Formula & Space group & Functional & Onset of direct absorption at 1 per μm [eV] & Calculated onset above band gap [eV] & Onset of direct absorption at 10 per μm [eV] & Direct absorption at 589 nm [per μm] & Efficiency of an ideal solar cell 0.5 μm thick by direct absorption [%] \\
\hline
C$_2$Cl$_2$O$_4$Pb$_2$ & C2/m & r2SCAN shifted to the HSE06 gap & 4.37 & 0.09 & 4.51 & 0.00 & 0.0 \\